Computed values

r2SCAN+U gives trigonal Ba3Fe2HfO8 (P-3m1) a Ba 5p electron count per atom (filled states) of 5.9, a DOS-weighted average of E − E_VBM over occupied Ba 5p states of -11.04 eV, a Fe 3d electron count per atom (filled states) of 5.8, a DOS-weighted average of E − E_VBM over occupied Fe 3d states of -4.77 eV, a Hf 5d electron count per atom (filled states) of 1.8 and a DOS-weighted average of E − E_VBM over occupied Hf 5d states of -3.33 eV.
r2SCAN+rVV10 gives trigonal Zn2MnTe3 (P3m1) an electron density-of-states effective mass of 0.95 mₑ, a N_C (300 K) of 2.3e+19 cm^-3, an energy separation to the next conduction band of the same spin of 0.02 eV, a hole effective mass m_p* of 0.64 mₑ, a valence band DOS mass of 1.4 mₑ and a N_V (300 K) of 4e+19 cm^-3.
r²SCAN predicts that trigonal LaYPt2Si2 (P-3m1) has a Pt–Si nearest-neighbor distance of 2.41 angstrom, an Y–Pt nearest-neighbor distance of 3.12 angstrom and a La–Si nearest-neighbor distance of 3.27 angstrom.
r²SCAN gives tetragonal Y5ZrCu4 (P4/mmm) a free-carrier plasma frequency of 3.40 eV, an rms Fermi velocity ⟨v_F²⟩^(1/2) of 4.03 ×10⁵ m/s, a figure of merit ρ_0λ of 17.9 ×10⁻¹⁶ Ω m², a minimum plasma frequency of 2.65 eV, a Drude plasma energy (maximum over directions) of 3.72 eV and a ρλ product along the best axis of 15.1 ×10⁻¹⁶ Ω m².
r²SCAN gives orthorhombic NpRhIr2B2 (Cmmm) an unscreened Drude ħω_p of 3.93 eV, a minimum principal-axis bare plasma energy ħω_p,min of 2.71 eV, a ħω of the lowest plasmon of 16.04 eV, a total solar absorptance of an opaque surface of 44 %, a fraction of daylight transmitted by a 10-nm-thick film of 21 % and a hyperbolic spectral bandwidth Δ(ħω) of 0.00 eV.
r²SCAN predicts that orthorhombic Hf3Co4Si4 (Immm) has a Co–Si nearest-neighbor distance of 2.31 angstrom and a Hf–Si nearest-neighbor distance of 2.71 angstrom.
r²SCAN gives tetragonal CePdGa6 (P4/mmm) a Ga 4s electron count per atom (filled states) of 1.0, a centroid of the occupied Ga 4s PDOS (E_F = 0) of -6.90 eV, a Ga 4p electron count per atom (filled states) of 2.1 and a centroid of the occupied Ga 4p PDOS (E_F = 0) of -3.64 eV.
r2SCAN+rVV10 gives NaTlBa2Br6 (R3) an E_hull of 103 meV per atom, a cohesive energy (E_coh) of 3.67 eV atom⁻¹, a crystallographic density D_x of 4.22 g/cc and a formation energy E_f calculated with spin–orbit coupling (SOC) of -1.963 eV atom⁻¹.